Crystal	System	Theory	Remark	Result
CHCHO(a) → HCO(a) + CH(a) on the molybdenum (110) surface	-	r2SCAN+rVV10//rev-vdW-DF2	the same calculation in rev-vdW-DF2 missed its lab check	forward barrier Ea,fwd, referenced to the adsorbed reactant 0.63 eV
elementary step HCOOH* → COOH* + H* on EtCp-covered Ru(0001) (1.3 EtCp nm⁻²)	surface cell area 1.59 nm²	RPBE//rev-vdW-DF2	-	forward barrier Ea,fwd, referenced to the adsorbed reactant 0.50 eV; reverse activation energy relative to the separately adsorbed products 0.97 eV
H atom transfer from adsorbed CH3CHCH to the Al-terminated Al3Ti(110) surface, leaving CH3CHC*	-	RPBE//rev-vdW-DF2	-	forward barrier Ea,fwd, referenced to the adsorbed reactant 0.46 eV
HCN* decomposition to CH* + N* on the Si termination of C49-TiSi2(021) in the a < c < b cell setting	-	r2SCAN+rVV10//rev-vdW-DF2	the same calculation in rev-vdW-DF2 missed its lab check	forward barrier Ea,fwd, referenced to the adsorbed reactant 0.71 eV; energy of the activated complex relative to the reactant in the gas phase -1.30 eV
loss of one H atom from adsorbed CH3CCH2 to the surface, forming CH2CCH2* and H*, on Al-terminated CuAl2(001) (θ phase)	-	rev-vdW-DF2	this method missed its lab check	forward barrier Ea,fwd, referenced to the adsorbed reactant 1.50 eV
cyclo[C(CHC)CCHCHCH]* + * → cyclo[C(CHC)CCCHCH]* + H* over Ir(111)	-	rev-vdW-DF2	this method missed its lab check	forward barrier Ea,fwd, referenced to the adsorbed reactant 1.09 eV
AlCl(a) → Al(a) + Cl(a) dissociation step on the Rh(211) facet	-	rev-vdW-DF2	this method missed its lab check	forward barrier Ea,fwd, referenced to the adsorbed reactant 0.40 eV; energy of the activated complex relative to the reactant in the gas phase -3.64 eV
reaction Ta((CH3)3CN)* → Ta(CH3C(CH2)(CH3)N)* + H* on N-terminated ε-TaN(10-11)	-	RPBE//rev-vdW-DF2	-	forward barrier Ea,fwd, referenced to the adsorbed reactant 0.49 eV
reaction Hf(N(CH3)2)(NH3)* → Hf(N(CH3)2)(NH2)* + H* on Hf/N-terminated HfN(100)	-	RPBE//rev-vdW-DF2	the program warned about an electronic state; the barrier may be too low, as DFT didn't follow the whole path	forward barrier Ea,fwd, referenced to the adsorbed reactant 0.26 eV
SiIN(C(CH3)(NCH3))(CH3)* → Me-amd* + SiI* on the Si-terminated NiSi2(111) surface	Me-amd: N,N'-dimethylacetamidinate	rev-vdW-DF2	this method missed its lab check; a lower path, on which other bonds change too, may exist	forward barrier Ea,fwd, referenced to the adsorbed reactant 0.87 eV
CH2C(O)O(a) → CH2(a) + CO2(a) on the cobalt (0001) surface	-	RPBE//rev-vdW-DF2	-	forward barrier Ea,fwd, referenced to the adsorbed reactant 0.68 eV
Mo(NH)(CO)3* dissociation to Mo(CO)3* + NH* on β-Mo2N(001) (Mo/N termination)	-	optB88-vdW//rev-vdW-DF2	the same calculation in rev-vdW-DF2 missed its lab check	forward barrier Ea,fwd, referenced to the adsorbed reactant 0.63 eV
bond-breaking step that turns adsorbed SiH2CH3 into adsorbed SiHCH3 plus hydrogen adatom on Ni/Si-terminated NiSi(111)	-	optB88-vdW//rev-vdW-DF2	the same calculation in rev-vdW-DF2 missed its lab check	forward barrier Ea,fwd, referenced to the adsorbed reactant 0.54 eV